Computed values

## diamond cubic Si in Fd-3m, interstitial Nb, charge 0, spin 1/2, about C3v symmetry, nucleus: Si with 4 Si at 2.32 to 2.48 Å and 1 Nb at 2.46 Å, 2.46 Å from the atom with the most spin, mean of 3 alike
r2SCAN on HSE06 geometries results
remark: sensitive to the k-mesh
local spin population from Voronoi analysis: 0.022 electrons

## m-HfO2, oxygen divacancy (VO–VO), charge +1, spin 1/2, on the O site with 4 Hf at a mean 2.20 Å and the O site with 3 Hf at a mean 2.08 Å, about C1 symmetry, nucleus: Hf with 5 O at 2.02 to 2.16 Å, 4.06 Å from the atom with the most spin
DD-PBE0 on HSE06 geometries results
local spin population from Voronoi analysis: 0.142 electrons

## 4H-SiC, As-O pair (AsSi–OC), 4H polytype, charge +2, spin 1/2, on the hexagonal site of C and the quasi-cubic site of Si, about Cs symmetry, nucleus: Si with 4 C at 1.86 to 1.89 Å, 2.97 Å from the atom with the most spin, mean of 2 alike
PBEsol on HSE06 geometries results
local spin population from Voronoi analysis: 0.025 electrons